{"formula": "amorphous InGaZnO4 of low density (5.53 g/cm³)", "case": "Zn atom (bonded to 3 O and 1 H; to 4 O without the defect; 1.55 Å from the defect) at an O vacancy holding one H (charge +1; as H on metal; the missing O was bonded to 1 In and 2 Zn; nearest metals Zn at 1.5 Å, Zn at 1.6 Å, In at 2.5 Å, Ga at 2.9 Å and Zn at 3.4 Å)", "xc": "r2SCAN meta-GGA", "remark": "such values missed their lab check; a learned potential made the glass", "electric quadrupole interaction constant C_Q(⁶⁷Zn) [MHz]": -27.3, "η_Q": 0.63}